First-principles data

Compound, Space group, Method, Remark, Electron effective mass m* [m_e]
Cl6 Cs1 Ir1 Mg1, "P312, No. 149", r²SCAN, doubtful, 5.09